{"formula": "amorphous SiO2 with a surface OH density of 4.1 nm⁻²", "case": "band of the Si-O stretch of OH bonded to Hf and Si (one mode per cell) at the reacting site after the step O-H* + HfCl4 → O-HfCl3* + HCl, cell area 1.5 nm²", "xc": "r2SCAN+rVV10", "remark": "one small patch, and a learned potential made the glass; the product may have lower forms", "average length of the bonds undergoing the stretching vibration [Å]": 1.675, "longitudinal interatomic force constant (Cartesian IFC) of the bond [eV/Å²]": 18.6, "relative weight of the specified vibration in the band [%]": 75}